Simulation summary

r²SCAN run on Ru [P63/mmc], W_Ru-C_i pair, 96-site supercell, 4.54 Å apart, sharing 1 host neighbour, C beside 6 Ru finished: closest C-Ru contact = 1.99 Å